DFT results

r²SCAN run on BaPd₂P₂ (space group No. 123) finished: share of sunlight that a flat surface absorbs = 54 %, plasmonic quality −ε1/ε2 at 633 nm = 0.00, reflectance at 633 nm = 32 %, transmittance of daylight through a film 10 nm thick = 52 %, contrast of the reflectance between polarisations at 633 nm = 11 points, ratio of the second-greatest to the greatest of the three principal plasma energies = 1
r²SCAN run on CuAu2Zn (space group Fm-3m) finished: share of sunlight that a flat surface absorbs = 15 %, plasmonic quality −ε1/ε2 at 633 nm = 8.71, reflectance at 633 nm = 95 %, transmittance of daylight through a film 10 nm thick = 58 %, contrast of the reflectance between polarisations at 633 nm = 0 points, ratio of the second-greatest to the greatest of the three principal plasma energies = 1